Calculated properties

Ru + Xe system (two neutral atoms in free space), lowest unrestricted SCF solution located by scalar-relativistic r2SCAN → net number of unpaired electrons at 0.35 Å 2, net number of unpaired electrons at 0.4 Å 2, net number of unpaired electrons at 0.45 Å 2, net number of unpaired electrons at 0.6 Å 0.00, net number of unpaired electrons at 0.8 Å 0.00, net number of unpaired electrons at 0.9 Å 0.00